With HISS, we obtain for near-interface Zn_Si in an a-SiO2/a-InGaZnO4 stack (z = 0.8 Å into a-SiO2 (z = 0 at interface 2), bonding neighbors: 4 O) (remark: one site in one model; includes a wider rearrangement of the stack; involves a charge at which the stack's own anions bond to each other; not converged with the cell's size; the same calculation in HSE06 missed its lab check) an effective correlation energy U for defect charge q = -1 of -0.29 eV.